CdZn3Se4 [I-42m]; HSE; E_form -0.8 eV atom⁻¹
MgCdH4F8 [F222]; SevenNet-0+D3(BJ) (machine-learned potential); G_Hill 26.42 GPa; VRH-averaged elastic modulus E 70.46 GPa; Poisson's ratio (Voigt–Reuss–Hill average) 0.333; speed of sound (longitudinal, polycrystalline) 5.321 km/s; transverse elastic wave velocity in the polycrystal 2.661 km/s; θD from elastic constants 422.5 K
Zr3S2Te2Se2 [P1], P1 order with 60% unlike pairs; r2SCAN+D3(BJ); mass density 5.125 g/cm³; mean nearest-neighbor separation 2.658 Å; length of lattice vector a 6.607 Å; b-axis lattice constant 7.484 Å; cell parameter along the c axis 9.985 Å
BaLaTi2O5 [P4/mmm]; SevenNet-l3i5 (machine-learned potential); G_Hill 65.42 GPa; VRH-averaged elastic modulus E 168.3 GPa; elastic tensor component C11 283.1 GPa; elastic tensor component C12 136.4 GPa; elastic tensor component C13 73.17 GPa; elastic tensor component C33 146.3 GPa